First-principles data

[r2SCAN+rVV10] TaC(100)-supported Ni_4 cluster (bare support), most stable configuration found, no reaction with the surface (remark: this method missed its lab check): cluster binding energy per atom vs. separated adatoms on the surface (positive = bound) = 0.80 eV, ΔE for detaching one adatom to infinite separation on the surface = 1.19 eV, formation energy per atom relative to the bulk metal = 0.65 eV, binding energy per atom relative to free atoms (positive = bound) = 4.20 eV, fragmentation energy, N → 2 + 2 atoms, both fragments adsorbed = 1.03 eV
[HSE06 ΔSCF] o-Hf0.5Zr0.5O2(100) on a-SiO2, O atom (bonded to 2 Zr at 2.01 to 2.25 Å and 1 Hf at 2.08 Å; 2.4 Å from the defect's centre; 3.1 Å into the orthorhombic Hf0.5Zr0.5O2 from the interface) at an O vacancy (charge +2; 4.5 Å into the orthorhombic Hf0.5Zr0.5O2 from the interface) in a stack (remark: atoms' shifts narrowly missed their lab check; one small model of the interface; the alloy is an ordered stand-in; includes a wider rearrangement of the stack): O 1s chemical shift relative to the same atom in the absence of the defect = 0.80 eV
[DD-PBE0 + transition-state theory with r2SCAN prefactors] oxygen vacancy in 1:2:4 amorphous Ga-Sn-Zn oxide (Ga:Sn:Zn cation ratio), site-averaged value (remark: a learned potential made the glass; not checked against measurements): order of magnitude (log10) of the per-second rate of the vacancy's lowest-barrier move at 100 °C, charge state +2 = 4.3, order of magnitude (log10) of the per-second rate of the vacancy's lowest-barrier move at 250 °C, charge state +2 = 6.9, order of magnitude (log10) of the per-second rate of the vacancy's lowest-barrier move at 400 °C, charge state +2 = 8.3
[B3LYP-D4/C-PCM with 12 explicit outer waters] [Au(SO4)2(H2O)2]- in aqueous media, square planar, singlet, ligand bound by 2 sulfuryl O; ligand, in any protonation state: sulfate: ⟨d(Au–O_sulfuryl)⟩ = 2.000 Å, average Au–O_w bond distance = 2.016 Å, number of H-bonds donated by the solute to the outer waters = 2, count of accepted hydrogen bonds from outer-sphere water = 7
[LAK ΔSCF on r2SCAN geometries] monoclinic HfO2(010) slab contacted on both sides by TiN(001), O atom (bonded to 2 Hf at 2.00 to 2.09 Å and 1 Ti at 2.02 Å; 2.7 Å from the defect's centre; 2.0 Å into the monoclinic HfO2(010) from the electrode's outer plane) at an O vacancy (2.2 Å into the monoclinic HfO2(010) from the electrode's outer plane) in a stack (remark: atoms' shifts narrowly missed their lab check; one small model of the interface; the stack has a lower, rebuilt form; the shift's zero is unsure by a few tenths of an eV): BE(O 1s) − mean BE(O 1s in defect-free monoclinic HfO2(010), 3–5.5 Å from the metal) = -0.67 eV
[HSE06 + one-dimensional multiphonon theory] monoclinic HfO2 in P21/c, Si on Hf's site next to a vacancy of O, on the O site with 3 Hf neighbours at a mean 2.08 Å, net spin 0 μB at charge -2 and 1 μB at charge -3, in a metastable form at charge -2 (remark: it has rearranged away from the named sites; one charge is never the lowest (negative U); such values missed their lab check badly, and real capture can be far faster): electron-capture cross section of the -2 charge state at room temperature, direct multiphonon process = 9.4e-21 cm², electron-capture cross section of the -2 charge state at 150 K, direct multiphonon process = 1.6e-23 cm², electron-capture cross section of the -2 charge state at 450 K, direct multiphonon process = 1.6e-19 cm², direct multiphonon electron capture coefficient at room temperature for the defect in charge state -2 = 8.8e-14 cm³/s, activation energy of the electron capture cross-section near 300 K, charge state -2 = 0.20 eV
[rev-vdW-DF2] step HCOOH* → COOH* + H* on p-cymene-precovered Ru(0001) (0.6 p-cymene/nm²), 1.59 nm² cell, cymene: p-cymene (remark: this method missed its lab check on clean surfaces' barriers; the clean surface's cell may differ in width): transition-state energy relative to that on the clean surface, both referenced to the gas phase = 0.09 eV
[r2SCAN-D4//ωB97X-D3(BJ)] the gas-phase ion-pair formation e⁻ + As(NEtMe)2(OH) → As(NEtMe)(OH)⁻ + NEtMe⁺ (rearranged) + e⁻ (remark: not checked against measurements): thermochemical threshold at 0 K = 6.89 eV
[r2SCAN meta-GGA] Ga2O3 with an amorphous structure, O atom (bonded to 3 Ga; 3.00 Å from the defect) at an O vacancy (charge 0; the missing O was bonded to 3 Ga; nearest metals Ga at 1.6 Å, Ga at 1.8 Å, Ga at 2.1 Å, Ga at 3.1 Å and Ga at 3.3 Å) (remark: such values missed their lab check; a learned potential made the glass): ¹⁷O quadrupolar coupling constant C_Q = 5.46 MHz, quadrupolar asymmetry = 0.57
[HSE06 hybrid DFT] gallium mononitride, As–As defect pair (AsN–AsN), charge +1, spin 1/2, about Cs symmetry, nucleus: As with 4 Ga at 2.28 to 2.34 Å, part of the defect and with the most spin, mean of 2 alike (remark: the isotropic part lacks core polarization; in a test radical the isotropic part was over 25% off the all-electron value): ⁷⁵As isotropic hfcc = 140 MHz, ⁷⁵As anisotropic hyperfine constant b (A∥ = a + 2b) = 115 MHz
[DD-r2SCAN] ordered Hf0.5Zr0.5O2 in Pc, monoclinic, vacancy–vacancy defect pair (VO–VZr), at an O site coordinated by 1 Hf and 2 Zr (mean distance 2.11 Å), magnetic moment 0 μB in charge state -2 and 1 μB in charge state -3 (remark: such values missed their lab check): vertical optical ionization energy, electron to the conduction band, initial charge state -3 = 2.19 eV
[RPBE//r2SCAN+rVV10] diamond(111), with one H on each top C atom, after adsorbing 2.3 O per nm², removal of one surface atom as CO(g), 0.88 nm² slab cell (remark: not checked against measurements; an upper bound): ΔE_removal at the most favorable site found, with any ligands drawn from the surface = 4.03 eV